1. ordered Mg0.5Cd0.5Te0.5Se0.5 [R3m]: HSE06 + SOC undoped Seebeck coefficient at 900 K in the density-of-states scattering model -824 μV/K
2. ordered Mg0.5Cd0.5Te0.75Se0.25 [C2], p-type conduction: r²SCAN + SOC peak thermoelectric power factor per relaxation time at 300 K 7.2 ×10¹⁰ W/(m K² s), peak thermoelectric power factor per relaxation time at 600 K 22 ×10¹⁰ W/(m K² s), peak thermoelectric power factor per relaxation time at 900 K 35 ×10¹⁰ W/(m K² s)
3. MoSi2-type Zr2Pd: r²SCAN rms atomic displacement of zirconium per Cartesian direction at 298 K 0.077 Å, rms atomic displacement of palladium per Cartesian direction at 298 K 0.112 Å
4. elemental manganese [I-43m]: r²SCAN vibrational free energy at 50 K 32 meV atom⁻¹, vibrational free energy at 100 K 29 meV atom⁻¹, vibrational free energy at 200 K 12 meV atom⁻¹, vibrational free energy at 298 K -17 meV atom⁻¹, vibrational free energy at 600 K -145 meV atom⁻¹, vibrational free energy at 1000 K -376 meV atom⁻¹
5. MoTeS [R3m], temperature: 600 K: r²SCAN+rVV10 100 × F_cubic/F_harmonic at classical thermal displacements 18, percentage of the inverse lifetime of heat-carrying phonons due to four-phonon collisions 5, Wigner coherence term as a percentage of total κ_L 0.00
6. Sr2CaIn2As4 (strontium calcium indium arsenide) [C2/m], p-type conduction: r²SCAN + SOC (remark: The undoped crystal's own electrons and holes change the coefficient by 10 μV/K or more up to 10¹⁸ per cm³ at 600 K and up to 10¹⁹ at 900 K, and the second set's often at heavier doping and lower temperature too. Those values, of which some even have their sign reversed, hang on the gap, and on giving electrons and holes the same relaxation time. r2SCAN usually makes a gap too narrow. HSE06 gives these bands a gap of 0.73 eV) (PF/τ)_max (600 K, abs(S) ≥ 100 μV/K) 20 ×10¹⁰ W/(m K² s)
7. BiMg2GaO6 (bismuth magnesium gallium oxide) [R3], free carriers (electrons): HSE06 + SOC peak thermoelectric power factor per relaxation time at 300 K 2.5 ×10¹⁰ W/(m K² s), peak thermoelectric power factor per relaxation time at 600 K 6.6 ×10¹⁰ W/(m K² s), peak thermoelectric power factor per relaxation time at 900 K 12 ×10¹⁰ W/(m K² s)
8. Mn3AlB4 (manganese aluminum boride) [Pmmm]: r²SCAN (remark: without LO-TO splitting) highest Γ-point phonon frequency 882 1/cm